Computed values

We ran hybrid DFT (HSE06) on zirconium dioxide in C2/m and found that its ε_s is 14. As measured, ZrO2 (phase not stated) has a static permittivity of 25 (approximate value).
We ran r2SCANh on MoNb2O8 in P1 and found that its ε_s is 21.
We ran DFT (r2SCAN) on In3GaO6 in R-3 and found that its ε_s is 11.
We ran DFT (r2SCAN) on Bi4La2O9 in C2 and found that its ε_s is 40.
When LiNbO3-type manganese(II) titanate is calculated with r2SCAN+U, with HSE06's ε∞, the ε_s is 30. When MnTiO3 (R-3) is measured, the static permittivity is 20.4 (ceramic, at microwave frequency).
We ran r2SCANh on LN-type zinc metatitanate and found that its ε_s is 33. Measurements on ZnTiO3 (R-3) find a static permittivity of 20 (at 1 MHz).
We ran r2SCAN+U, with HSE06's ε∞ on Li3Co3Ge6O16 in P21 and found that its ε_s is 11.
When In2Se4Sr in Fddd is calculated with r2SCANh, the ε_s is 10.